Simulation summary

Formula, Space group, Theory, Net magnetic moment [μB per atom]
YCuS₂, P3m1, r2SCAN+rVV10, 0.00
BaSrCu₄As₄, P4mm, r²SCAN, 0.00
TlCu₂Br₃, Cmcm, r²SCAN, 0.00
LaRuB₄, Cmmm, r²SCAN, 0.00
AgBiTi₂O₆, I4mm, r²SCAN, 0.00
delafossite silver iron oxide, R3̄m, r2SCAN+U, 0.00
Cs₂Na₂H₃F, P4/nmm, r2SCAN+rVV10, 0.00
Ti2Rh6B, Fm-3m, r²SCAN, 0.00
Ba₂P₇Br, P2₁/m, r2SCAN+rVV10, 0.00
BaIrGeH, P3m1, r²SCAN, 0.00
K₂Au, Fm3̄m, GGA-PBE, 0.17
Na₁₆In₄S₇, Cmmm, r2SCAN+rVV10, 0.00